Calculations on gaseous HfF2(NMe2)2⁻ (doublet, anion of: bis(dimethylamido)difluorohafnium) with ωB97X-D3(BJ) (remark: the ion is at best metastable) yield a zero-point vibrational energy of 4.523 eV.
Calculations on the reaction C11H19O2* + H2O → Hthd + OH* at a full inhibitor layer of 2,2,6,6-tetramethyl-3,5-heptanedione (enol) (bound by Hthd → C11H19O2* + ½ H2; 1.3 per nm²) on pristine W(110) (at a gas pressure of 10 Pa, in a 1.48 nm² simulation cell) with transition-state theory on r²SCAN+rVV10 (remark: this method missed its lab check on layers' densities and losses; a higher saddle may lie on the way) yield an Arrhenius E_a of the reaction from the adsorbed state at 250 °C of 0.53 eV, a log10 of the prefactor of the reaction from the adsorbed state in s⁻¹ at 250 °C of 11.4, a log10 of the forward rate constant from the adsorbed state (s⁻¹) at 250 °C of 6.3, a log10 of the reverse rate constant in s⁻¹ at 250 °C of 12.6 and a log10 of the reactive sticking probability at 250 °C of -23.3.
Calculations on (cyclopentadienyl)trimethoxohafnium adsorbed on a full inhibitor layer of bis(dimethylamino)dimethylsilane (bound by SiMe2(NMe2)2 + H* → SiC4H12N* + C2H7N; 1.7 per nm²), less one molecule per cell, on amorphous HfO2 with 6.7×10¹⁴ OH/cm² (slab cell with a surface area of 1.19 nm²) with r²SCAN+rVV10 (remark: not checked against measurements; one patch of a glass that a learned potential made) yield an adsorption energy for molecular (undissociated) adsorption, negative if favourable of -2.04 eV.
With r²SCAN on HSE06 geometries, we obtain for Sn on Si's site in alpha-quartz SiO2 (P3221) (charge -1, spin 1/2, about C1 symmetry, nucleus: Sn with 4 O at 1.98 to 2.07 Å, part of the defect and with the most spin) (remark: a lower, rearranged state exists; the isotropic part lacks core polarization) an isotropic component of the tin-119 hyperfine tensor of -15487 MHz and an anisotropic part (A∥ − a)/2 of the ¹¹⁹Sn hyperfine interaction of -171 MHz.